Relaxed structures from a DFT study of interstitial H near the interface of Al2O3 on As-terminated GaAs(001)

They can include metastable forms and reference structures, such as a clean host or a free molecule. Learned potentials proposed many of the starting structures, and made any amorphous part.

A periodic cell (Al56As56Ga48H5O78, charge +1), relaxed in r2SCAN:
243
Lattice="11.3358 0 0 0 11.3358 0 -0.0883 -0.3394 31.3893" pbc="T T T"
H 0.438 1.44 0.134
As 9.618 3.513 0.117
As 0.959 0.021 0.279
As 3.598 3.564 0.302
As 1.151 6.594 0.282
As 7.527 7.343 0.337
H 0.092 5.522 0.49
As 10.209 9.947 0.564
As 4.858 10.172 0.712
As 6.544 0.633 0.91
Ga 8.551 5.342 1.469
Ga 2.729 5.354 1.708
Ga 5.369 2.733 1.758
Ga 0.037 8.061 1.861
Ga 5.895 8.23 1.912
Ga 10.99 2.911 1.955
Ga 2.845 11.015 1.996
Ga 8.544 11.017 2.091
As 7.056 4.008 3.042
As 4.245 6.795 3.089
As 9.829 6.719 3.184
As 4.144 1.237 3.329
As 9.937 1.194 3.339
As 1.37 4.004 3.276
As 1.429 9.516 3.287
As 7.142 9.599 3.478
Ga 5.646 5.374 4.543
Ga 8.396 2.613 4.633
Ga 11.264 5.394 4.678
Ga 2.87 8.117 4.667
Ga 0.013 11.012 4.693
Ga 5.608 11.081 4.715
Ga 2.716 2.582 4.759
Ga 8.534 8.103 4.762
As 4.228 4.001 6.045
As 1.37 1.097 6.13
As 7.044 1.163 6.077
As 9.846 3.966 6.077
As 7.024 6.728 6.082
As 1.403 6.759 6.079
As 4.212 9.607 6.077
As 9.933 9.594 6.096
Ga 11.258 2.522 7.502
Ga 5.617 2.571 7.485
Ga 8.444 5.348 7.524
Ga 2.809 5.36 7.515
Ga 0.009 8.185 7.507
Ga 5.639 8.194 7.49
Ga 2.807 11.014 7.53
Ga 8.476 11.033 7.477
As 4.233 1.125 8.895
As 9.87 1.1 8.92
As 1.373 3.925 8.896
As 7.034 3.938 8.927
As 4.219 6.794 8.913
As 9.891 6.778 8.887
As 1.394 9.588 8.927
As 7.062 9.611 8.889
Ga 2.799 2.517 10.325
Ga 8.447 2.515 10.339
Ga 11.284 5.343 10.31
Ga 5.637 5.382 10.329
Ga 8.475 8.182 10.314
Ga 11.287 10.987 10.324
Ga 5.661 11.051 10.313
Ga 2.802 8.184 10.357
As 1.383 1.062 11.697
As 4.22 3.968 11.717
As 9.832 3.971 11.73
As 1.375 6.729 11.731
As 7.077 6.766 11.749
As 4.234 9.639 11.708
As 9.859 9.583 11.75
As 7.076 1.092 11.77
Ga 11.241 2.473 13.028
Ga 5.675 2.589 13.119
Ga 11.25 8.104 13.127
Ga 5.672 8.241 13.095
Ga 2.791 5.332 13.179
Ga 2.825 11.03 13.159
Ga 8.48 10.997 13.228
Ga 8.437 5.352 13.259
As 1.351 3.785 14.445
As 9.944 1.107 14.547
As 4.25 1.212 14.496
As 4.279 6.83 14.507
As 1.373 9.51 14.465
As 7.027 9.559 14.626
As 7.025 3.906 14.693
As 9.899 6.744 14.677
Ga 11.219 5.048 15.912
Ga 2.818 8.192 15.926
Ga 0.103 10.989 15.906
Ga 5.651 11.15 15.909
Ga 2.787 2.512 16.004
Ga 5.476 5.325 16.028
Ga 8.525 2.441 16.085
Ga 8.529 8.238 16.127
As 1.904 6.08 17.014
As 3.696 10.208 17.15
As 9.568 10.162 17.141
As 1.842 0.619 17.401
As 3.689 4.363 17.446
As 7.032 1.033 17.546
As 10.129 3.585 17.498
As 7.049 6.691 17.493
H 5.935 2.118 17.727
H 1.411 6.308 18.429
Al 8.698 5.206 18.57
Al 10.047 9.832 19.398
Al 4.25 10.247 19.492
O 9.746 6.104 19.666
Al 6.406 7.382 19.713
O 10.913 8.319 19.941
O 5.078 8.72 20.012
O 5.315 0.274 20.083
O 8.187 4.333 20.136
O 8.418 10.121 20.11
O 2.733 1.979 20.244
O 2.248 7.486 20.22
O 2.583 10.299 20.164
Al 7.274 0.116 20.263
Al 1.485 0.56 20.375
O 5.481 3.233 20.406
O 5.143 6.242 20.444
Al 1.203 9.063 20.378
O 0.067 10.642 20.402
O 8.262 1.59 20.547
Al 4.447 1.78 20.556
O 0.264 1.951 20.586
O 0.363 4.62 20.6
Al 3.953 7.535 20.692
Al 7.249 3.057 20.791
O 2.849 4.676 20.791
Al 1.554 5.904 20.756
O 7.761 7.732 20.776
Al 1.542 3.257 20.908
Al 9.895 4.743 20.892
Al 9.607 7.409 20.894
Al 4.599 4.683 21.116
Al 9.99 1.649 21.262
Al 7.889 9.229 21.835
O 9.702 3.258 22.048
O 9.751 6.041 22.144
O 9.621 8.89 22.138
O 7.207 10.905 22.099
O 1.078 9.045 22.156
O 1.777 0.597 22.256
O 4.397 1.682 22.329
O 3.778 7.697 22.429
Al 10.95 10.115 22.363
O 10.149 0.394 22.483
O 1.337 6.36 22.485
O 7.013 2.895 22.572
O 4.848 4.505 22.837
O 1.493 3.423 22.856
Al 3.405 0.369 22.999
Al 2.084 7.903 23.001
O 4.149 10.222 22.955
O 6.7 8.504 23.145
Al 4.959 8.789 23.24
Al 5.451 2.593 23.419
Al 8.573 3.043 23.393
Al 1.346 1.779 23.532
Al 7.51 0.205 23.729
Al 1.326 5.036 23.656
Al 9.544 5.912 23.858
O 8.632 1.531 24.215
O 11.221 10.329 24.175
O 6.007 0.911 24.342
O 8.51 4.488 24.357
O 8.756 7.356 24.441
Al 10.046 0.395 24.493
O 2.733 1.109 24.48
O 8.661 10.395 24.541
O -0.037 1.797 24.572
Al 4.613 5.031 24.57
O 11.11 5.334 24.607
O 2.764 5.575 24.567
O 2.075 8.479 24.663
Al 6.754 7.632 24.785
O 4.984 3.299 24.938
O 4.948 8.207 24.912
O 6.295 5.903 25.01
Al 9.119 8.864 25.308
Al 0.788 9.513 25.387
Al 7.516 4.869 25.822
Al 3.517 8.95 25.777
O 4.234 10.561 25.941
Al 5.601 0.332 25.966
Al 2.845 0.523 26.164
O 7.574 8.482 26.241
Al -0.017 1.975 26.337
Al 2.727 5.989 26.349
O 10.728 8.718 26.257
Al 10.831 5.076 26.413
O 1.882 10.348 26.424
O 10.297 0.523 26.488
O 4.146 5.001 26.475
O 9.02 5.585 26.612
Al 4.748 3.359 26.71
O 4.456 1.489 26.815
O 1.692 1.85 26.815
O 6.982 0.026 26.897
O 1.123 5.586 26.944
O 3.184 7.632 26.936
O 10.637 3.443 26.966
O 6.575 3.82 26.961
Al 7.702 8.342 27.961
Al 11.102 8.64 28.066
Al 10.316 0.303 28.25
O 3.787 3.119 28.427
Al 8.859 5.609 28.39
O 7.44 6.681 28.499
Al 6.941 0.124 28.607
Al 1.699 2.323 28.561
O 9.393 8.565 28.594
O 0.17 10.306 28.607
Al 4.448 1.37 28.716
Al 6.834 3.539 28.726
O 10.557 5.481 28.739
O 1.046 7.598 28.653
Al 2.992 7.655 28.726
O 11.183 1.744 28.787
O 8.517 3.962 28.887
Al 1.049 5.713 28.87
O 5.152 -0.258 28.98
O 2.655 0.855 29.045
O 6.253 1.9 28.967
O 8.786 -0.028 29.091
Al 10.552 3.526 29.074
O 1.075 3.869 29.146
O 2.912 5.858 29.055
O 7.074 9.479 29.195
O 4.867 7.73 29.287
O 3.005 9.38 29.286
O 5.686 4.816 29.418
Al 1.786 10.652 29.383
Al 3.914 4.459 29.628
Al 4.82 9.501 29.692
Al 6.129 6.525 29.753
Al 8.767 9.681 29.92
H 6.854 0.442 30.849

A periodic cell (Al56As56Ga48H5O78, charge +1), relaxed in r2SCAN:
243
Lattice="11.3358 0 0 0 11.3358 0 -0.0883 -0.3394 31.3893" pbc="T T T"
As 9.611 3.522 0.077
As 0.565 0.462 0.199
As 3.634 3.535 0.285
As 1.155 6.553 0.268
As 7.539 7.316 0.304
H 0.076 5.51 0.517
As 10.203 9.994 0.531
As 4.954 10.149 0.73
As 6.602 0.635 0.924
H 1.514 11.201 1.25
Ga 8.593 5.332 1.421
Ga 11.103 2.622 1.701
Ga 5.439 2.749 1.726
Ga 2.727 5.295 1.71
Ga 0.071 8.082 1.797
Ga 5.95 8.162 1.915
Ga 8.563 10.968 2.116
Ga 3.193 10.857 2.268
As 7.112 4.012 3.031
As 9.879 6.718 3.142
As 4.261 6.755 3.071
As 1.35 3.876 3.183
As 9.951 1.171 3.321
As 1.456 9.505 3.281
As 4.295 1.281 3.407
As 7.17 9.548 3.488
Ga 5.68 5.353 4.535
Ga 8.44 2.602 4.613
Ga 11.303 5.323 4.593
Ga 2.731 2.583 4.745
Ga 2.912 8.074 4.666
Ga 0.03 11.021 4.686
Ga 8.59 8.067 4.754
Ga 5.705 11.05 4.772
As 4.257 3.987 6.037
As 1.419 6.707 6.035
As 1.409 1.082 6.121
As 7.119 1.159 6.099
As 9.885 3.954 6.056
As 7.061 6.707 6.072
As 4.243 9.585 6.075
As 9.975 9.572 6.085
Ga 11.293 2.512 7.487
Ga 5.646 2.553 7.479
Ga 2.841 5.349 7.503
Ga 8.478 5.327 7.512
Ga 0.045 8.149 7.484
Ga 5.676 8.172 7.485
Ga 2.835 10.994 7.527
Ga 8.532 11.013 7.486
As 4.261 1.108 8.888
As 9.915 1.09 8.92
As 1.404 3.913 8.886
As 7.064 3.922 8.918
As 4.248 6.779 8.906
As 9.921 6.76 8.876
As 1.422 9.56 8.912
As 7.095 9.595 8.882
Ga 2.826 2.503 10.317
Ga 8.478 2.5 10.333
Ga -0.024 5.328 10.302
Ga 5.666 5.365 10.322
Ga 8.506 8.165 10.307
Ga -0.013 10.966 10.317
Ga 5.69 11.035 10.307
Ga 2.832 8.169 10.35
As 1.412 1.048 11.691
As 4.245 3.955 11.71
As 9.857 3.96 11.723
As 1.399 6.717 11.724
As 7.102 6.753 11.741
As 4.259 9.626 11.701
As 9.885 9.571 11.743
As 7.102 1.08 11.763
Ga 11.264 2.458 13.021
Ga 5.699 2.577 13.114
Ga 11.272 8.092 13.122
Ga 5.695 8.229 13.088
Ga 2.812 5.32 13.173
Ga 2.85 11.017 13.154
Ga 8.503 10.985 13.223
Ga 8.461 5.34 13.255
As 1.368 3.776 14.439
As 9.962 1.099 14.543
As 4.271 1.202 14.49
As 4.298 6.821 14.499
As 1.391 9.5 14.459
As 7.045 9.55 14.62
As 7.045 3.898 14.687
As 9.917 6.737 14.674
Ga 11.235 5.039 15.909
Ga 2.836 8.183 15.921
Ga 0.119 10.98 15.901
Ga 5.667 11.141 15.907
Ga 2.805 2.503 15.995
Ga 5.492 5.318 16.023
Ga 8.542 2.435 16.084
Ga 8.542 8.231 16.125
As 1.923 6.07 17.009
As 3.707 10.203 17.146
As 9.579 10.158 17.135
As 1.856 0.616 17.391
As 3.707 4.352 17.438
As 7.042 1.03 17.543
As 10.134 3.59 17.5
As 7.049 6.695 17.492
H 5.945 2.116 17.715
H 1.434 6.3 18.424
Al 8.694 5.209 18.57
Al 10.034 9.839 19.4
Al 4.238 10.255 19.492
O 9.733 6.112 19.67
Al 6.392 7.389 19.712
O 10.898 8.327 19.946
O 5.065 8.727 20.013
O 5.302 0.284 20.08
O 8.176 4.336 20.132
O 8.404 10.129 20.108
O 2.717 1.987 20.245
O 2.232 7.494 20.22
O 2.57 10.307 20.163
Al 7.261 0.124 20.264
Al 1.471 0.568 20.383
O 5.466 3.242 20.405
O 5.126 6.251 20.44
Al 1.189 9.071 20.379
O 0.054 10.65 20.402
O 8.246 1.599 20.55
Al 4.431 1.789 20.556
O 0.249 1.959 20.588
O 0.347 4.628 20.602
Al 3.938 7.544 20.692
Al 7.233 3.066 20.792
O 2.833 4.684 20.787
Al 1.537 5.912 20.758
O 7.743 7.74 20.779
Al 1.525 3.266 20.911
Al 9.879 4.752 20.898
Al 9.59 7.417 20.899
Al 4.582 4.692 21.114
Al 9.974 1.658 21.264
Al 7.869 9.236 21.839
O 9.685 3.267 22.051
O 9.732 6.05 22.149
O 9.602 8.899 22.139
O 7.189 10.913 22.098
O 1.062 9.053 22.157
O 1.762 0.609 22.26
O 4.382 1.692 22.329
O 3.759 7.705 22.429
Al 10.932 10.122 22.363
O 10.133 0.401 22.481
O 1.317 6.366 22.485
O 6.993 2.909 22.573
O 4.83 4.519 22.837
O 1.476 3.436 22.861
Al 3.39 0.381 23.002
Al 2.065 7.908 23.002
O 4.13 10.233 22.956
O 6.675 8.514 23.149
Al 4.934 8.798 23.247
Al 5.428 2.611 23.42
Al 8.553 3.056 23.395
Al 1.331 1.792 23.535
Al 7.489 0.218 23.729
Al 1.303 5.049 23.665
Al 9.524 5.923 23.866
O 8.615 1.542 24.212
O 11.198 10.333 24.173
O 5.989 0.93 24.346
O 8.486 4.499 24.357
O 8.735 7.371 24.441
Al 10.028 0.405 24.489
O 2.717 1.121 24.482
O 8.639 10.408 24.539
O -0.055 1.806 24.571
Al 4.586 5.049 24.57
O 11.089 5.351 24.617
O 2.743 5.596 24.573
O 2.051 8.477 24.664
Al 6.73 7.646 24.79
O 4.938 3.312 24.935
O 4.918 8.218 24.92
O 6.272 5.916 25.008
Al 9.098 8.878 25.307
Al 0.766 9.516 25.383
Al 7.49 4.879 25.821
Al 3.484 8.974 25.784
O 4.22 10.578 25.943
Al 5.582 0.353 25.971
Al 2.826 0.532 26.165
O 7.551 8.504 26.237
Al -0.039 1.987 26.337
O 10.707 8.734 26.262
Al 10.807 5.098 26.429
Al 2.71 6.018 26.358
O 1.873 10.347 26.407
O 10.278 0.529 26.48
O 4.126 5.026 26.478
O 8.988 5.604 26.605
Al 4.714 3.375 26.707
O 4.432 1.503 26.825
O 1.672 1.856 26.813
O 6.954 0.041 26.91
O 1.106 5.606 26.948
O 10.613 3.457 26.96
O 6.543 3.825 26.952
O 3.153 7.667 26.959
Al 7.677 8.372 27.957
Al 11.083 8.664 28.073
Al 10.291 0.317 28.24
O 3.743 3.138 28.419
Al 8.824 5.637 28.382
O 7.401 6.711 28.485
Al 6.91 0.134 28.62
Al 1.68 2.344 28.553
O 9.371 8.582 28.591
O 0.149 10.327 28.626
Al 4.417 1.391 28.729
Al 6.8 3.557 28.72
O 10.529 5.499 28.713
O 1.015 7.612 28.667
O 11.162 1.757 28.766
Al 2.937 7.689 28.75
O 8.477 3.994 28.872
Al 1.023 5.724 28.874
O 5.114 -0.243 29.002
O 6.219 1.916 28.978
O 8.767 -0.005 29.088
O 2.626 0.879 29.066
Al 10.52 3.536 29.071
O 1.048 3.883 29.145
O 2.886 5.881 29.061
O 7.06 9.505 29.195
O 4.818 7.771 29.304
O 5.65 4.843 29.396
O 2.925 9.414 29.378
Al 1.718 10.717 29.481
Al 3.887 4.478 29.618
Al 6.091 6.551 29.74
Al 4.745 9.532 29.713
Al 8.748 9.703 29.912
H 6.912 0.407 30.858

A periodic cell (Al56As56Ga48H5O78, charge +1), relaxed in r2SCAN:
243
Lattice="11.3358 0 0 0 11.3358 0 -0.0883 -0.3394 31.3893" pbc="T T T"
As 9.571 3.451 0.194
H 2.794 2.869 0.266
As 1.166 6.602 0.327
As 7.505 7.305 0.346
As 0.848 0.395 0.401
As 3.928 3.86 0.409
H 0.108 5.529 0.527
As 10.301 10.022 0.564
As 4.831 10.16 0.735
As 6.563 0.567 0.932
Ga 8.554 5.318 1.475
Ga 11.146 2.51 1.723
Ga 5.458 2.571 1.946
Ga 2.664 5.426 1.87
Ga 0.017 8.087 1.868
Ga 5.883 8.206 1.904
Ga 2.724 10.995 1.906
Ga 8.584 10.94 2.107
As 7.072 3.999 3.088
As 1.323 3.858 3.2
As 9.823 6.699 3.174
As 4.252 6.805 3.155
As 4.065 1.137 3.346
As 1.418 9.496 3.304
As 9.921 1.154 3.36
As 7.133 9.557 3.478
Ga 5.635 5.343 4.585
Ga 11.259 5.311 4.609
Ga 8.407 2.579 4.651
Ga 2.848 8.111 4.702
Ga -0.009 10.977 4.701
Ga 5.601 11.036 4.717
Ga 2.698 2.557 4.757
Ga 8.529 8.064 4.767
As 1.382 6.691 6.047
As 1.357 1.066 6.134
As 7.036 1.126 6.074
As 9.854 3.938 6.077
As 4.214 3.958 6.055
As 7.022 6.701 6.099
As 4.205 9.584 6.1
As 9.922 9.554 6.105
Ga 5.612 2.531 7.487
Ga 11.255 2.49 7.507
Ga 2.793 5.327 7.512
Ga 8.447 5.317 7.526
Ga 0.001 8.13 7.492
Ga 5.631 8.165 7.503
Ga 2.795 10.994 7.539
Ga 8.465 10.998 7.478
As 4.225 1.098 8.903
As 9.86 1.069 8.918
As 1.365 3.894 8.901
As 7.03 3.905 8.922
As 9.886 6.745 8.894
As 4.206 6.76 8.911
As 1.383 9.546 8.914
As 7.054 9.582 8.897
Ga 2.793 2.491 10.329
Ga 8.442 2.486 10.337
Ga 11.279 5.314 10.313
Ga 5.632 5.352 10.322
Ga 8.47 8.154 10.317
Ga 5.653 11.023 10.317
Ga 11.281 10.95 10.314
Ga 2.794 8.156 10.352
As 1.376 1.029 11.691
As 4.216 3.944 11.716
As 9.824 3.944 11.728
As 1.369 6.704 11.73
As 7.068 6.737 11.746
As 4.224 9.609 11.706
As 9.855 9.556 11.749
As 7.07 1.066 11.769
Ga 11.237 2.446 13.02
Ga 5.672 2.567 13.115
Ga 11.246 8.079 13.126
Ga 5.664 8.215 13.092
Ga 2.786 5.31 13.175
Ga 2.818 11.002 13.155
Ga 8.476 10.974 13.224
Ga 8.432 5.327 13.256
As 1.346 3.761 14.436
As 9.939 1.086 14.541
As 4.246 1.188 14.487
As 4.27 6.809 14.507
As 1.367 9.485 14.465
As 7.022 9.536 14.618
As 7.021 3.884 14.689
As 9.896 6.72 14.673
Ga 11.217 5.023 15.906
Ga 2.813 8.172 15.93
Ga 0.097 10.97 15.899
Ga 5.649 11.131 15.901
Ga 2.784 2.49 15.992
Ga 5.471 5.304 16.021
Ga 8.522 2.421 16.08
Ga 8.526 8.217 16.117
As 1.903 6.051 17.016
As 9.554 10.15 17.125
As 3.693 10.195 17.141
As 1.838 0.604 17.39
As 3.689 4.335 17.437
As 7.029 1.017 17.54
As 10.122 3.567 17.495
As 7.042 6.678 17.479
H 5.931 2.104 17.72
H 1.395 6.257 18.433
Al 8.695 5.202 18.554
Al 10.048 9.844 19.381
Al 4.258 10.26 19.478
O 9.749 6.11 19.636
Al 6.406 7.391 19.693
O 10.915 8.329 19.918
O 5.088 8.735 19.993
O 5.315 0.289 20.076
O 8.192 4.342 20.126
O 8.424 10.136 20.103
O 2.74 1.99 20.227
O 2.261 7.503 20.188
O 2.592 10.307 20.15
Al 7.275 0.127 20.256
Al 1.209 9.072 20.35
Al 1.495 0.565 20.365
O 5.488 3.253 20.404
O 5.143 6.257 20.429
O 0.076 10.649 20.378
O 8.258 1.604 20.55
Al 4.453 1.799 20.545
O 0.272 1.955 20.591
O 0.369 4.629 20.577
Al 1.564 5.915 20.709
Al 3.96 7.555 20.674
Al 7.254 3.075 20.795
O 2.857 4.683 20.765
O 7.756 7.744 20.756
Al 1.548 3.268 20.887
Al 9.9 4.753 20.872
Al 9.602 7.419 20.86
Al 4.602 4.702 21.11
Al 9.991 1.657 21.26
Al 7.885 9.234 21.828
O 9.709 3.272 22.04
O 9.743 6.058 22.111
O 9.617 8.884 22.114
O 1.081 9.05 22.128
O 7.201 10.911 22.091
O 1.81 0.598 22.238
O 4.415 1.706 22.321
Al 10.944 10.102 22.335
O 1.361 6.368 22.439
O 3.786 7.714 22.412
O 10.142 0.377 22.455
O 7.021 2.937 22.578
O 1.51 3.438 22.836
O 4.846 4.538 22.836
Al 3.436 0.384 22.991
Al 2.089 7.911 22.971
O 4.169 10.234 22.961
O 6.703 8.508 23.15
Al 4.962 8.792 23.245
Al 5.455 2.629 23.417
Al 8.586 3.074 23.396
Al 1.379 1.788 23.494
Al 1.346 5.059 23.619
Al 7.506 0.227 23.715
Al 9.549 5.956 23.825
O 11.191 10.287 24.149
O 8.647 1.545 24.187
O 6.014 0.946 24.341
Al 10.047 0.384 24.448
O 8.535 4.525 24.36
O 8.77 7.386 24.448
O 2.758 1.135 24.466
O -0.01 1.736 24.506
O 11.132 5.405 24.543
O 8.647 10.413 24.533
Al 4.617 5.068 24.574
O 2.76 5.594 24.569
O 2.067 8.461 24.637
Al 6.758 7.661 24.806
O 4.982 3.335 24.936
O 4.938 8.218 24.92
O 6.312 5.928 25.028
Al 9.131 8.895 25.316
Al 0.784 9.498 25.358
Al 7.55 4.903 25.837
Al 3.49 8.989 25.771
O 4.254 10.585 25.934
Al 5.611 0.363 25.966
Al 2.853 0.524 26.142
Al -0.006 1.97 26.255
Al 10.847 5.076 26.314
O 7.592 8.511 26.258
O 10.736 8.757 26.277
Al 2.708 6.027 26.351
O 1.913 10.326 26.36
O 10.316 0.527 26.481
O 4.132 5.035 26.486
O 9.066 5.614 26.639
Al 4.757 3.39 26.704
O 10.671 3.452 26.747
O 4.451 1.514 26.81
O 1.678 1.806 26.828
O 6.982 0.062 26.909
O 3.15 7.678 26.944
O 6.585 3.85 26.961
O 1.091 5.626 26.956
Al 7.742 8.391 27.983
Al 11.127 8.731 28.085
Al 10.313 0.38 28.252
O 3.814 3.155 28.417
Al 8.887 5.616 28.416
O 7.474 6.724 28.511
Al 6.938 0.137 28.621
Al 1.61 2.328 28.553
O 9.426 8.634 28.615
Al 4.438 1.398 28.701
Al 6.827 3.567 28.729
O 1.021 7.63 28.676
Al 2.939 7.727 28.735
O 0.193 10.396 28.656
O 11.131 1.845 28.806
O 8.497 3.99 28.926
O 10.55 5.451 28.906
Al 1.023 5.737 28.87
O 5.131 -0.237 28.982
O 6.235 1.927 28.981
O 2.887 5.915 29.043
O 8.792 0.044 29.102
O 2.644 0.944 29.132
O 1.109 3.89 29.219
O 7.117 9.536 29.212
O 4.841 7.793 29.279
Al 10.548 3.573 29.375
O 5.669 4.878 29.391
O 2.933 9.445 29.361
Al 3.908 4.533 29.521
Al 1.743 10.763 29.57
Al 6.127 6.587 29.732
Al 4.752 9.549 29.724
Al 8.811 9.762 29.934
H 6.77 0.537 30.873

A periodic cell (Al56As56Ga48H5O78, net moment 1 μB), relaxed in r2SCAN:
243
Lattice="11.3358 0 0 0 11.3358 0 -0.0883 -0.3394 31.3893" pbc="T T T"
As 9.633 3.444 0.075
H 2.827 2.799 0.264
As 1.122 6.562 0.288
As 7.477 7.214 0.333
As 1.112 0.555 0.413
As 3.937 3.838 0.405
H 0.075 5.486 0.521
As 10.251 10.041 0.506
As 4.888 10.147 0.723
As 6.598 0.565 0.918
Ga 8.573 5.25 1.416
Ga 11.212 2.479 1.604
Ga 2.658 5.416 1.836
Ga 11.289 8.137 1.757
Ga 5.496 2.566 1.925
Ga 5.902 8.183 1.887
Ga 2.83 11.051 1.892
Ga 8.601 10.899 2.062
As 7.109 3.981 3.076
As 9.843 6.683 3.12
As 4.25 6.796 3.13
As 1.324 3.846 3.167
As 1.442 9.504 3.212
As 9.946 1.152 3.285
As 4.143 1.143 3.372
As 7.147 9.541 3.463
Ga 5.653 5.34 4.548
Ga 8.454 2.552 4.614
Ga 11.275 5.311 4.567
Ga 2.836 8.125 4.649
Ga 0.02 10.975 4.621
Ga 2.717 2.56 4.724
Ga 8.559 8.047 4.723
Ga 5.643 11.023 4.722
As 4.234 3.958 6.035
As 1.395 6.694 6.02
As 1.371 1.059 6.096
As 7.08 1.119 6.068
As 9.876 3.935 6.053
As 7.041 6.698 6.073
As 4.212 9.574 6.077
As 9.952 9.554 6.06
Ga 5.636 2.525 7.461
Ga 11.276 2.486 7.474
Ga 2.811 5.332 7.482
Ga 8.464 5.31 7.497
Ga 0.016 8.132 7.459
Ga 5.645 8.16 7.474
Ga 2.808 10.992 7.507
Ga 8.502 10.987 7.454
As 4.24 1.095 8.883
As 9.885 1.066 8.904
As 1.384 3.894 8.881
As 7.047 3.904 8.908
As 9.901 6.746 8.873
As 4.223 6.759 8.897
As 1.396 9.546 8.897
As 7.073 9.578 8.876
Ga 2.81 2.491 10.309
Ga 8.46 2.482 10.318
Ga 5.647 5.349 10.307
Ga 11.293 5.313 10.29
Ga 2.808 8.157 10.333
Ga 8.485 8.151 10.298
Ga 5.67 11.02 10.294
Ga 11.3 10.95 10.301
As 1.392 1.032 11.684
As 4.229 3.943 11.709
As 9.84 3.944 11.718
As 1.381 6.705 11.719
As 7.083 6.738 11.738
As 4.24 9.61 11.695
As 9.866 9.557 11.741
As 7.084 1.067 11.758
Ga 11.25 2.446 13.014
Ga 5.684 2.565 13.108
Ga 11.257 8.081 13.116
Ga 5.679 8.216 13.082
Ga 2.833 11.004 13.145
Ga 2.797 5.311 13.166
Ga 8.446 5.327 13.246
Ga 8.488 10.975 13.216
As 1.353 3.767 14.437
As 9.948 1.09 14.542
As 4.257 1.189 14.487
As 4.283 6.811 14.502
As 1.377 9.49 14.461
As 7.03 9.54 14.618
As 7.031 3.888 14.687
As 9.903 6.725 14.671
Ga 11.223 5.031 15.908
Ga 2.823 8.175 15.923
Ga 0.106 10.973 15.9
Ga 5.655 11.131 15.907
Ga 2.792 2.493 15.99
Ga 5.481 5.308 16.022
Ga 8.53 2.428 16.082
Ga 8.531 8.222 16.12
As 1.913 6.059 17.016
As 9.57 10.147 17.138
As 3.695 10.198 17.153
As 1.844 0.61 17.394
As 3.696 4.339 17.439
As 7.035 1.02 17.546
As 10.121 3.585 17.504
As 7.042 6.688 17.497
H 5.937 2.106 17.723
H 1.424 6.28 18.435
Al 8.693 5.211 18.578
Al 10.034 9.843 19.403
Al 4.238 10.264 19.497
O 9.735 6.115 19.676
Al 6.393 7.397 19.714
O 10.899 8.331 19.948
O 5.068 8.738 20.015
O 5.301 0.293 20.086
O 8.18 4.344 20.145
O 8.406 10.135 20.112
O 2.235 7.499 20.223
O 2.571 10.313 20.172
Al 7.264 0.131 20.267
O 2.719 1.991 20.251
Al 1.471 0.572 20.392
O 5.472 3.252 20.413
O 5.124 6.261 20.44
Al 1.189 9.077 20.383
O 0.057 10.655 20.402
O 8.248 1.607 20.558
Al 4.434 1.8 20.561
O 0.25 1.964 20.598
O 0.35 4.632 20.609
Al 3.94 7.558 20.698
Al 7.238 3.074 20.806
O 2.837 4.685 20.794
Al 1.543 5.915 20.761
O 7.743 7.746 20.783
Al 1.527 3.269 20.925
Al 9.884 4.76 20.909
Al 9.591 7.424 20.902
Al 4.587 4.703 21.12
Al 9.977 1.663 21.278
Al 7.869 9.241 21.848
O 9.691 3.274 22.061
O 9.603 8.904 22.139
O 7.197 10.922 22.104
O 9.737 6.06 22.156
O 1.061 9.057 22.16
O 1.764 0.617 22.268
O 4.387 1.709 22.333
O 3.762 7.719 22.433
Al 10.93 10.124 22.376
O 10.136 0.403 22.489
O 1.328 6.368 22.488
O 7.004 2.923 22.586
O 4.841 4.547 22.839
O 1.477 3.44 22.873
O 4.144 10.249 22.942
Al 3.397 0.393 23.005
Al 2.067 7.913 23.007
O 6.678 8.525 23.158
Al 4.936 8.811 23.258
Al 5.441 2.615 23.429
Al 8.565 3.069 23.412
Al 1.333 1.795 23.555
Al 7.505 0.227 23.734
Al 1.315 5.057 23.677
Al 9.539 5.944 23.877
O 8.628 1.551 24.222
O 11.196 10.327 24.184
O 6.003 0.947 24.341
O 8.502 4.519 24.365
Al 10.035 0.404 24.524
O 2.732 1.131 24.483
O 8.757 7.393 24.453
O -0.047 1.793 24.595
Al 4.598 5.07 24.575
O 11.105 5.371 24.62
O 2.753 5.606 24.583
O 8.645 10.414 24.551
O 2.049 8.477 24.665
Al 6.733 7.67 24.809
O 4.942 3.332 24.93
O 4.917 8.237 24.928
O 6.286 5.937 25.019
Al 9.113 8.892 25.339
Al 0.768 9.514 25.396
Al 7.514 4.907 25.835
Al 3.474 9.003 25.798
O 4.241 10.597 25.936
Al 5.603 0.367 25.969
Al 2.841 0.543 26.169
O 7.56 8.515 26.252
O 10.72 8.758 26.298
Al -0.039 1.981 26.372
Al 10.825 5.106 26.436
Al 2.716 6.034 26.374
O 1.906 10.343 26.386
O 10.293 0.51 26.509
O 4.137 5.039 26.488
O 9.014 5.628 26.62
Al 4.738 3.389 26.701
O 4.456 1.525 26.805
O 1.687 1.864 26.803
O 6.982 0.063 26.897
O 10.622 3.469 26.94
O 6.564 3.832 26.936
O 1.115 5.62 26.965
O 3.153 7.685 26.959
Al 7.7 8.383 27.977
Al 11.104 8.706 28.128
Al 10.314 0.311 28.291
O 3.764 3.143 28.418
Al 8.847 5.65 28.404
Al 1.685 2.34 28.545
O 7.42 6.719 28.491
Al 6.94 0.13 28.612
O 9.384 8.607 28.608
Al 4.449 1.387 28.693
O 11.182 1.779 28.737
Al 6.82 3.564 28.708
O 10.547 5.49 28.75
O 1.029 7.627 28.688
O 0.203 10.358 28.691
Al 2.948 7.728 28.755
O 8.485 4.01 28.875
Al 1.031 5.743 28.909
O 5.142 -0.237 28.969
O 2.678 0.906 29.032
O 6.233 1.928 28.962
O 2.896 5.908 29.05
O 8.769 -0.01 29.101
Al 10.54 3.543 29.132
O 1.089 3.885 29.164
O 7.052 9.508 29.196
O 5.653 4.85 29.35
O 4.833 7.774 29.278
O 2.958 9.442 29.373
Al 3.9 4.517 29.536
Al 1.774 10.769 29.588
Al 6.095 6.555 29.737
Al 4.796 9.537 29.714
Al 8.736 9.699 29.979
H 6.819 0.528 30.859
